First-principles data

compound	space group	system	method	remark	result
LiCsSeO₄	F4̄3m	-	AM05	-	Poisson's ratio νH in the Hill approximation 0.316; longitudinal wave velocity of the polycrystalline aggregate 3.868 km/s; transverse sound velocity vt of the polycrystalline aggregate 2.005 km/s; Debye temperature from elastic constants 246.8 K
ordered HgS₀.₂₅Se₀.₂₅Te₀.₅	I4̄2m	+2.4% strain applied along the [110] axis	r²SCAN	without LO-TO splitting	highest optical phonon frequency at Γ 223 cm^-1
Cr₇Mn	I4/mmm	-	PET-OMat-S (machine-learned potential)	-	C44 96.26 GPa; Poisson's ratio νH in the Hill approximation 0.241; longitudinal wave velocity of the polycrystalline aggregate 6.687 km/s; transverse sound velocity vt of the polycrystalline aggregate 3.904 km/s; Debye temperature from elastic constants 571.0 K
ordered NbNiGe₀.₅Si₀.₅	P4mm	-	MACE-MPA-0 (machine-learned potential)	without LO-TO splitting	highest optical phonon frequency at Γ 387 cm^-1
calcium metaniobate	C2/m	-	PBEsol	-	isotropic shear modulus μ (Hill approximation) 49.87 GPa; aggregate Young's modulus Y (VRH) 128.4 GPa; max. Γ phonon freq. (computed cell) 850.5 cm^-1; Poisson's ratio νH in the Hill approximation 0.287; longitudinal wave velocity of the polycrystalline aggregate 6.193 km/s; transverse sound velocity vt of the polycrystalline aggregate 3.384 km/s
Al₃NPAs	Imm2	-	r²SCAN	-	first-shell N bond distance (max.) 2.030 Å
InAgMg₂Ba	I4mm	-	HISS+SOC	-	theoretical band gap 0.00 eV
AuPd₂Zr	I4/mmm	-	HSE06	-	ΔEf -0.86 eV atom⁻¹